Bi$_3$O$_2$S$_3$ (space group I4/mmm, No. 139) / r2SCAN+D4 / calculated least direct gap: 0.57 eV
CaCeBiAuO6 (space group P2/m) / GGA-PBEsol / calculated least direct gap: 1.16 eV
RbNbO3 (space group R3m) / HSE / calculated least direct gap: 4.85 eV
HfAl$_2$Se$_5$ (space group P6$_3$mc, No. 186) / r2SCAN+rVV10 / calculated least direct gap: 1.54 eV
ZrSnW2N6 (space group P-3) / r2SCAN+rVV10 / calculated least direct gap: 1.27 eV
Ni2P2O7 (space group P-31m) / r2SCAN+U / calculated least direct gap: 4.19 eV
Mn$_3$BaS$_4$ (space group P2/c, No. 13) / HSE / calculated least direct gap: 2.99 eV / density: 3.42 g/cm³
Ga$_3$In$_4$P$_3$Se$_6$ (space group F222, No. 22) / HSE / calculated least direct gap: 1.32 eV
Au$_4$Tl$_2$Se$_3$ (space group Pmmn, No. 59) / optB86b-vdW / calculated least direct gap: 0.94 eV
ordered Cs$_2$Hg$_{0.5}$Cd$_{0.5}$As$_{0.5}$P$_{0.5}$ (space group R3m, No. 160) / HSE / calculated least direct gap: 1.81 eV / calculated band gap with spin-orbit coupling: 1.55 eV
ordered ThHf$_{0.5}$Zr$_{1.5}$Se$_3$S$_3$ (space group P1, No. 1) / HSE / calculated least direct gap: 2.08 eV / calculated band gap with spin-orbit coupling: 1.99 eV
WIrSe$_5$ (space group P2$_1$/c, No. 14) / r2SCAN+rVV10 / calculated least direct gap: 0.43 eV